Q: What does GFN1-xTB (tight binding) give for B$_4$P$_3$Sb (P3m1)?
A: The cell volume per atom is 13 Å3/atom.

Task: estimate the PET-OMAD-S (machine-learned potential) result for LaY$_2$NC$_2$ (P$\bar{3}$m1) (ε$_{biax}$ = +2% in the (0001) plane).
Answer: cell volume per atom 17 Å3/atom

Q: What does GGA-PBEsol give for SrMoS$_4$ (I4$_1$/a)?
A: The elastic Debye temperature θ$_D$ is 198.4 K.

Task: estimate the vdW-DF2 result for VFeIrPt (Pmmm) (remark: doubtful; without LO-TO splitting).
Answer: highest phonon wavenumber at q = 0 (without LO–TO splitting) 188 cm^-1